Calculations on a surface Mo atom (bonded to 10 Mo, and to Cl and Al of the adsorbate; 0.1 Å above the adsorbate-free surface's top heavy atom) beside intact adsorbed AlMeCl2 on adsorbate-free Mo (110) facet (surface concentration Γ = 0.89 nm⁻²) with r²SCAN ΔSCF on r²SCAN+rVV10 geometries (remark: its lab check passed, but had no case like this; at best metastable, as a reacted form is lower) yield a Mo 3d5/2 binding energy (referenced to the Fermi level, calibrated to one measured line) of 227.90 eV, a ΔE_B(Mo 3d5/2) relative to the substrate line of 0.00 eV, an initial-state term of ΔE_B(Mo 3d5/2) relative to the substrate line of 0.13 eV and a final-state contribution to the Mo 3d5/2 core-level shift relative to the substrate peak of -0.13 eV.